DFT results

Crystal	Method	Remark	Atomic adsorption energy with respect to the isolated atom, once incorporated into or reconstructing the surface [eV]
isolated Mo adatom on Cu(100) with 25% Mg in the top layer	r2SCAN+rVV10	this method missed its lab check on metal adatoms; the added element's arrangement is assumed; one such structure, met by chance	-3.041